Computed values

model SiOCH: methylated a-SiO2, 2.8 Si-CH3 nm⁻², 1.4 OH nm⁻², tris(dimethylamino)silane adsorbed, 1.45 nm² slab cell, gas phase at 10 Pa by transition-state theory on ωB97M-V//r2SCAN+rVV10 (remark: not checked against measurements; one patch of a glass that a learned potential made; the slab may have a lower form) -> log10 θeq of the intact molecule at 250 °C, neglecting reactions -6.8
bare (0001) face of ruthenium, (cyclopentadienyl)trimethoxohafnium adsorbed on a full inhibitor layer of bis(dimethylamino)dimethylsilane (bound by SiMe2(NMe2)2 → SiC6H17N2* + ½ H2; 1.9 per nm²), less one molecule per cell,, 1.57 nm² slab cell, gas phase at 10 Pa by transition-state theory on optB88-vdW//r2SCAN+rVV10 (remark: not checked against measurements; with estimated vibrations) -> log10 θeq of the intact molecule at 250 °C, neglecting reactions -5.3
β-Si3N4(0001) with 6.0 OH/nm² and 6.0 NH/nm², aniline adsorbed, 1.50 nm² slab cell, gas phase at 10 Pa by transition-state theory on ωB97M-V//r2SCAN+rVV10 (remark: not checked against measurements; the slab has a lower form) -> log10 θeq of the intact molecule at 250 °C, neglecting reactions -6.1
bare (110) face of tungsten, bis(cyclopentadienyl)dihydridomolybdenum adsorbed on a full inhibitor layer of bis(dimethylamino)dimethylsilane (bound by SiMe2(NMe2)2 → SiC4H12N* + C2H6N*; 1.3 per nm²), 1.48 nm² slab cell, gas phase at 10 Pa by transition-state theory on r2SCAN+rVV10 (remark: not checked against measurements; with estimated vibrations) -> log10 θeq of the intact molecule at 250 °C, neglecting reactions -7.3
amorphous HfO2 surface with an OH density of 6.7 nm⁻², HfCl4 adsorbed on a full inhibitor layer of aniline (bound by aniline + OH* → C6H6N* + H2O; 4.2 per nm²), 1.19 nm² slab cell, gas phase at 10 Pa by transition-state theory on rev-vdW-DF2//r2SCAN+rVV10 (remark: not checked against measurements; one patch of a glass that a learned potential made; with estimated vibrations) -> log10 θeq of the intact molecule at 250 °C, neglecting reactions -10.4
bare (111) face of copper, tricarbonyl(trimethylenemethane)ruthenium adsorbed on a full inhibitor layer of hexafluoroacetylacetone (enol) (bound by Hhfac → C5HO2F6* + ½ H2; 2.7 per nm²), less one molecule per cell,, 1.48 nm² slab cell, gas phase at 10 Pa by transition-state theory on optB88-vdW//r2SCAN+rVV10 (remark: not checked against measurements; the inhibitors move aside, over an unknown barrier; with estimated vibrations) -> log10 θeq of the intact molecule at 250 °C, neglecting reactions -6.2
TiN(100) (clean surface), H2 adsorbed on a full inhibitor layer of hexamethyldisilazane (bound by SiMe3(NHSiMe3) → Si2C6H18N* + ½ H2; 1.7 per nm²), 1.78 nm² slab cell, gas phase at 10 Pa by transition-state theory on optB88-vdW//r2SCAN+rVV10 (remark: r2SCAN+rVV10 missed its lab check on layers' densities and losses) -> log10 θeq of the intact molecule at 250 °C, neglecting reactions -6.1
amorphous Al2O3 surface with an OH density of 7.2 nm⁻², HfCl4 adsorbed on a full inhibitor layer of ethanol (bound by EtOH + OH* → C2H5O* + H2O; 5.4 per nm²), 1.11 nm² slab cell, gas phase at 10 Pa by transition-state theory on r2SCAN+rVV10 (remark: not checked against measurements; one patch of a glass that a learned potential made; the slab has a lower form; with estimated vibrations) -> log10 θeq of the intact molecule at 250 °C, neglecting reactions -4.4
bare (110) face of molybdenum, bis(ethylbenzene)molybdenum adsorbed on a full inhibitor layer of (dimethylamino)trimethylsilane (bound by SiMe3(NMe2) → SiC5H14N* + ½ H2; 2.0 per nm²), less one molecule per cell,, 1.54 nm² slab cell, gas phase at 10 Pa by transition-state theory on optB88-vdW//r2SCAN+rVV10 (remark: not checked against measurements; a structure isn't fully relaxed; with estimated vibrations) -> log10 θeq of the intact molecule at 250 °C, neglecting reactions 0.0